Computed values

formula  symmetry  case  functional  remark  result
Ag2N2C2SO  Pm  -  rev-vdW-DF2  -  speed of sound (shear waves, polycrystal) 1.051 km/s; Debye temperature (elastic) 136.8 K
Be$_7$HgS$_6$Se$_2$  P3m1, #156  -  r2SCAN  -  median optical transition energy 7.320 eV
CdHg3Zn4S8  P3m1  -  Stillinger-Weber (force field)  without LO-TO splitting  highest Γ-point phonon frequency 451 cm^-1
FeMnNi$_4$Pd$_2$  P4/mmm, #123  +1% (001) biaxial strain, out-of-plane dimension fixed  PET-OMat-S (machine-learned potential)  -  strain-induced change in total energy 2.907 meV per atom; avg. in-plane stress (+ = tension) 3.611 GPa
HgLi$_2$S$_2$Se$_2$Sn  Fmm2, #42  -  PET-MAD-S 1.6 (machine-learned potential)  -  lowest zone-center optical phonon frequency (negative if imaginary) 45.45 cm^-1
Ti8AgPdZn2  I4/mmm  -1% uniaxial strain along [001]  HISS  -  theoretical VBM–CBM gap 0.00 eV
O$_5$Sc$_2$Sr$_2$  C2/m, #12  -  r2SCAN  -  electron band mass 0.89 m0
C$_2$N$_2$S  Pbca, #61  +3% (100) biaxial strain, out-of-plane dimension fixed  GW (G0W0 from PBE)  -  theoretical direct gap E$_g$,dir 7.005 eV
B2 BrCs  -  (110)-plane biaxial strain: -2.4%  PBEsol  -  electron band mass 0.30 m0
α-CF4  C2/c  at 2 GPa  rVV10  -  electron band mass 0.65 m0
BiIn  P4/nmm, #129  under uniaxial strain of -2% in the [110] direction  r2SCAN-L  doubtful: the k-mesh, or the interpolation on it, may be too coarse  electronic density of states near the Fermi level (within about 0.2 eV) 0.277 states/eV per atom; average band velocity magnitude at E$_F$ 5.976 10⁵ m/s
Ca4RhIn3  Pmm2  -  PBEsol  doubtful: it relaxed to a cell whose proportions differ from the given one's by over 8%  ΔH$_f$ -0.43 eV/atom